Calculated properties

Formula  Space group  Case  Functional  Remark  Result
amorphous In-Ga-Zn-O (In:Ga:Zn = 3:2:1)  -  In atom (bonded to 5 O; to 6 O without the defect; 2.45 Å from the defect) at an O vacancy (charge +2; the missing O was bonded to 4 In; nearest metals In at 2.2 Å, In at 2.4 Å, In at 2.5 Å, In at 2.5 Å and In at 3.0 Å)  r2SCAN  not checked against measurements; a learned potential made the glass; without the cell's charged background, about 0.2 eV higher per unit of positive charge; with the core hole its sign may differ  initial-state In 1s core-level shift (CLS) from the mean In binding energy in the defect-free film 0.43 eV; initial-state indium 1s core-electron binding energy minus that of the same atom without the defect 0.52 eV
single V atom adsorbed on W(100)  -  -  r²SCAN+rVV10  the program warned about an electronic state; the slab's magnetism may be an artefact  closest W separation at the energetically most favourable adsorption site 2.50 angstrom; height above the topmost atom of the clean surface at the most stable adsorption site 1.36 angstrom; Bader charge in the most favourable adsorption site 0.30 e; abs(μ_spin) on the adatom (Hirshfeld, lowest site) 0.26 Bohr magnetons
O vacancy near the interface of amorphous Al2O3 on cubic bixbyite In2O3(001)  -  at a depth of 0.0 Å in amorphous Al2O3 from interface 2  HSE06  one site in one model; one charge is only metastable; the defect moves or rebonds away from this site; includes a wider rearrangement of the stack; a lower structure may be missing; this method missed its lab check  (+2/0) charge-transition level measured from the valence-band top of bixbyite In2O3 2.69 eV
non-crystalline Ga-Zn oxide of metal composition Ga:Zn = 1:5  -  Zn atom (bonded to 4 O; 2.69 Å from the defect) at an O vacancy holding one H (charge +1; as H on metal; the missing O was bonded to 5 Zn; nearest metals Zn at 1.9 Å, Zn at 2.3 Å, Zn at 2.3 Å, Zn at 2.4 Å and Zn at 2.7 Å)  HSE06 on r²SCAN geometries  such values missed their lab check; a learned potential made the glass  nuclear quadrupole coupling constant C_Q of ⁶⁷Zn 37.4 MHz
molybdenum carbide MoC  P-6m2, no. 187  vacancy-mediated migration of Zn, substitutional on the C site, paired with V_C  optB86b-vdW on r²SCAN geometries  not checked against measurements; activation energies built on it missed their lab check  Em in the (001) plane 2.03 eV; upper limit on the migration energy for diffusion in all three dimensions 4.88 eV; energy of the highest solute–vacancy exchange transition state above the lowest-energy solute–vacancy pair 1.01 eV
elementary step RuCl2(CO)3* + Al* ⟶ RuCl(CO)3* + AlCl* on Al-precovered Ru(0001) at 13.2 Al per nm²  -  slab cell with a surface area of 1.59 nm²  r²SCAN+rVV10//rev-vdW-DF2  the same calculation in rev-vdW-DF2 missed its lab check on clean surfaces' barriers; an adsorbed state may be short-lived; it may split as it lands; the surface itself rearranges; the search may have missed a lower arrangement of the layer; only an estimate, as no saddle converged  Ea relative to separately adsorbed reactants 0.33 eV
the gas-phase protolysis SiH(CH3)3 + H2 → SiH2(CH3)2 + CH4  -  -  transition-state theory with Eckart tunneling on ωB97M-V//ωB97X-D3(BJ)  this method missed its lab check on rates  base-10 logarithm of the high-pressure-limit probability of reaction per collision at 100 °C -43.8; base-10 logarithm of the high-pressure-limit probability of reaction per collision at 200 °C -35.5; base-10 logarithm of the high-pressure-limit probability of reaction per collision at 300 °C -30.0; base-10 logarithm of the high-pressure-limit probability of reaction per collision at 400 °C -26.1
amorphous Ir45Ta55 with one Ir atom replaced by Pt  -  avg. over sites  PBEsol on r²SCAN geometries  the same calculation in r2SCAN missed its lab check; a learned potential made the glass; only 2 sites gave a value; sites were chosen for an easy hop of the host's atom  excess activation energy of vacancy-mediated hopping over Ir's own (hop barrier difference less vacancy binding) -0.15 eV
Pt  Fm-3m  (5 -1 1) surface, unreconstructed, vicinal to (100)  r²SCAN+rVV10 on rescaled PBEsol geometries  not checked against measurements  E_surf 2.35 J/m2
TiSi  Pnma  Cd migration by the interstitial mechanism, axes b < c < a  RPBE on r²SCAN geometries  not checked against measurements  barrier to long-range 3D migration 2.18 eV; highest saddle-point energy along the Cd diffusion path relative to bulk Cd 7.75 eV; energy cost of the true interstitial over the most stable form, where it replaces a host atom on its site 1.06 eV; interstitial migration energy Em along a path that never takes a substitutional site 1.23 eV
amorphous In-Ga-Zn oxide (In:Ga:Zn = 5:1:6)  -  O vacancy with one H 4.0 Å away (charge 0; as H on metal; the missing O was bonded to 4 Zn; the metals nearest to the vacant site are Zn at 1.7 Å, Zn at 1.9 Å, Zn at 2.0 Å, In at 2.5 Å and Zn at 3.2 Å)  HSE06  not checked against measurements; a learned potential made the glass; a separate and much higher structure than the next lower charge's; it may ionize in a larger cell  relative energy E_rel (zero at the mean of the two neighboring charge states, positive for a never-stable form) 2.24 eV
reaction Ru(Me-amd)2(CO)2* → Ru(CH3NC(CH3)NCH2)(Me-amd)(CO)2* + H* on Al-terminated RuAl(100) precovered with 22.3 Ru per nm²  -  1.61 nm² cell, Me-amd: N,N'-dimethylacetamidinate  rev-vdW-DF2  this method missed its lab check on clean surfaces' barriers; an adsorbed state may be short-lived; the search may have missed a lower arrangement of the layer  activation energy from the adsorbed reactant 0.55 eV
amorphous In-Ga-Zn oxide (In:Ga:Zn = 1:2:1)  -  O atom (neighbours Ga at 1.93 Å (which has 4 O), Ga at 1.93 Å (4 O), Zn at 1.99 Å (4 O), Zn at 2.20 Å (4 O); 2.36 Å from the defect) at an O vacancy (charge +2; the missing O was bonded to 1 In, 2 Ga and 1 Zn; nearest metals In at 2.2 Å, Ga at 2.3 Å, Ga at 2.3 Å, Zn at 2.4 Å and Ga at 3.2 Å), 1 eV broadening, energy scale calibrated to ZnO's measured peak  r²SCAN with half a core hole  such values missed their lab check; a learned potential made the glass; includes a lasting rearrangement of the glass  O K-edge onset energy (σ = 0.25 Mb) 533.25 eV; center of gravity of the O K-edge absorption from 528 to 548 eV 538.72 eV; E_peak of the O K-edge absorption (single peak) 536.8 eV
non-crystalline In-Ga oxide of metal composition In:Ga = 1:2  -  O atom (bonded to 1 In and 2 Ga; 2.76 Å from the defect) at interstitial H (charge -1; as H on metal; nearest metals Ga at 1.5 Å, Ga at 1.9 Å, Ga at 2.8 Å, In at 3.0 Å and Ga at 3.1 Å)  r2SCAN  not checked against measurements; a learned potential made the glass; usually not the lowest form at this charge; without the cell's charged background, about 0.2 eV higher per unit of positive charge; with the core hole its sign may differ  initial-state O 1s core-level shift (CLS) from the mean O binding energy in the defect-free film -0.36 eV; initial-state oxygen 1s core-electron binding energy minus that of the same atom without the defect 0.14 eV
Al8SbAs7  F-43m  P on Al's site, an ordered alloy, on the 16e site with 3 As + 1 Sb neighbours at a mean 2.49 Å, with the pure elements as reservoirs  HSE06  not checked against measurements  E_form (EF at midgap) 2.59 eV; equilibrium charge state for a mid-gap Fermi level 1 e; defect formation energy at the valence band maximum (q = +2) 1.06 eV; defect formation energy at the valence band maximum (q = +1) 1.76 eV; defect formation energy at the valence band maximum (q = 0) 2.82 eV
non-crystalline In-Ga oxide of metal composition In:Ga = 3:1  -  In atom (bonded to 7 O at 2.14 to 2.58 Å), defect-free quenched configuration #5  r2SCAN  such values missed their lab check, which had only other elements; a learned potential made the glass  QCC C_Q for In-115 63 MHz; asymmetry parameter η of the electric field gradient tensor 0.88